1. orthorhombic KInCr2F10 in No. 51: r²SCAN net magnetic moment μ 0.0 μB per atom